DFT results

## the reaction 1/2 [RuF5]2(g) + 5/2 HCHO(g) → Ru(s) + 5/2 CO(g) + 5 HF(g)
optB88-vdW//rev-vdW-DF2 results
remark: this method missed its lab check, putting depositions too far uphill
ΔE_rxn (electronic): -2.13 eV
ΔrG at 200 °C, pi = 1 bar for every gas: -5.28 eV
ΔrG at 300 °C, pi = 1 bar for every gas: -5.90 eV
ΔrG at 400 °C, pi = 1 bar for every gas: -6.53 eV

## reaction Rh(acac)(cod)(g) + 11 NH3(g) → Rh(s) + 11 HCN(g) + 2 CO(g) + 41/2 H2(g), acac: acetylacetonate, cod: 1,5-cyclooctadiene
optB88-vdW//rev-vdW-DF2 results
remark: this method missed its lab check, putting depositions too far uphill
ΔE_rxn (electronic): 26.00 eV
ΔrG at 200 °C, pi = 1 bar for every gas: 7.03 eV
ΔrG at 300 °C, pi = 1 bar for every gas: 4.09 eV
ΔrG at 400 °C, pi = 1 bar for every gas: 1.10 eV

## the reaction Mo(N(CH3)2)4(g) + 2 chd(g) → Mo(s) + 2 cyclo[CH2CH2CH2CH2CHCH](g) + 4 CH3NCH2(g), chd: 1,3-cyclohexadiene
r2SCAN+rVV10//rev-vdW-DF2 results
remark: this method missed its lab check, putting depositions too far uphill
ΔE_rxn (electronic): 0.75 eV
ΔrG at 200 °C, pi = 1 bar for every gas: -1.64 eV
ΔrG at 300 °C, pi = 1 bar for every gas: -2.09 eV
ΔrG at 400 °C, pi = 1 bar for every gas: -2.54 eV